| Compound | Space group | System | Method | Remark | Result |
|---|---|---|---|---|---|
| InGaN2 | Pmn21 | -2% uniaxial strain along [010] | MACE-MPA-0 (machine-learned potential) | - | volume per atom 13.6 Å3/atom |
| SnSi₅ | P31m, #157 | - | GFN1-xTB (tight binding) | without LO-TO splitting | top zone-centre optical mode 481 cm⁻¹ |